| Formula | Space group | System | Method | Remark | Result |
|---|---|---|---|---|---|
| MnCo3 (11-20) | #187 | film thickness 7.3 Å | DFT-PBEsol | doubtful | density of states within about 0.2 eV of the Fermi level 1.159 states/eV per atom; spin polarisation near the Fermi level -26.06 %; largest spin moment on one atom 3.494 μB |
| ZnAl3 (1 1 0) | #123 | film thickness 4.0 Å | DFT-r2SCAN | doubtful | density of states within about 0.2 eV of the Fermi level 0.382 states/eV per atom |
| FeCoPI | Pmm2 | sheet, 2 layers | DFT-PBEsol | - | density of states within about 0.2 eV of the Fermi level 0.634 states/eV per atom |
| ordered MgIn0.8Al0.2 | #123 | - | optB88-vdW | - | density of states within about 0.2 eV of the Fermi level 0.379 states/eV per atom |
| Rh4Pt5Zn | P4/mmm | (101) surface, 8.1 Å film | WC | - | density of states within about 0.2 eV of the Fermi level 1.583 states/eV per atom |
| UCu2As2 (11-20) | #164 | film thickness 4.0 Å | DFT-PBEsol | - | density of states within about 0.2 eV of the Fermi level 1.433 states/eV per atom; spin polarisation near the Fermi level 91.39 %; largest spin moment on one atom 1.968 μB |
| SrRhAs | #194 | - | TM | - | density of states within about 0.2 eV of the Fermi level 0.879 states/eV per atom |
| Ta3W4Mo (1 1 0) | #123 | film thickness 6.8 Å | DFT-HSE06 | doubtful | density of states within about 0.2 eV of the Fermi level 0.707 states/eV per atom |
| Sc8PdCu2 (1 1 0) | #12 | film thickness 8.9 Å | DFT-r2SCAN | - | density of states within about 0.2 eV of the Fermi level 1.290 states/eV per atom |
| Hf2TiMoN2 | #38 | - | TM | - | density of states within about 0.2 eV of the Fermi level 0.519 states/eV per atom |
| Sc3RhPd2Ga3 (10-10) | #189 | film thickness 19.0 Å | BEEF-vdW | - | density of states within about 0.2 eV of the Fermi level 0.670 states/eV per atom |
| Y5N (11-20) | #166 | film thickness 6.9 Å | DFT-r2SCAN | - | density of states within about 0.2 eV of the Fermi level 1.397 states/eV per atom |
| NbVB (0 0 1) | #139 | film thickness 6.5 Å | rVV10+SOC | - | density of states within about 0.2 eV of the Fermi level 0.747 states/eV per atom |
| Fe4CoPt3 (1 0 0) | #139 | film thickness 9.4 Å | DFT-PBEsol | - | density of states within about 0.2 eV of the Fermi level 0.953 states/eV per atom; spin polarisation near the Fermi level -56.69 %; largest spin moment on one atom 3.050 μB |
| Sc4IrCoNi2 | #166 | - | DFT-PBEsol | - | density of states within about 0.2 eV of the Fermi level 0.609 states/eV per atom; shear modulus (Hill average) 51.37 GPa; Young's modulus (Hill average) 136.9 GPa; elastic constant C11 212.0 GPa; elastic constant C12 104.1 GPa; elastic constant C13 94.05 GPa |
| BaPd2Ag4 | I4/mmm | (100) surface, 7.0 Å film | DFT-HSE06 | - | density of states within about 0.2 eV of the Fermi level 0.157 states/eV per atom |